Simulation summary

1. GeO₂ on (001) germanium, Ge atom (bonded to 1 H at 1.66 Å and 3 Ge at 2.47 to 2.49 Å; bonded to the added H; 3.2 Å into the Ge from the interface) at interstitial H (charge +1; 4.1 Å into the Ge from the interface) in a stack: HSE06 hybrid DFT (remark: one small model of the interface) ground-state Ge partial charge from intrinsic atomic orbitals 0.18 e